Calculated properties

Compound  Symmetry  System  Theory  Lowest optical phonon at the zone centre (negative if imaginary) [cm⁻¹]
BrCdI  -  two-dimensional structure, biaxial strain ε_∥ = +1.6%  PBE  54.07
Al4In4N5P3  Pm  -  PET-OMat-S (machine-learned potential)  56.78
GeHfN8Si4  F-43m  -  PET-MAD-S 1.6+D3(BJ) (machine-learned potential)  186.9
Ba3GeO5  I4/mcm  -  SevenNet-0 (machine-learned potential)  -66.72
GaInS3  I4/mcm  -  MACE-MPA-0 (machine-learned potential)  -195.6
SrAl2TiO6  R32  -  SevenNet-0+D3(BJ) (machine-learned potential)  -314.2
Co3PdSi4  R3  -  MACE-MPA-0 (machine-learned potential)  122.7
hexagonal CW  P-6m2  biaxial ε_∥ = -3%, (0001) plane  LDA  629.6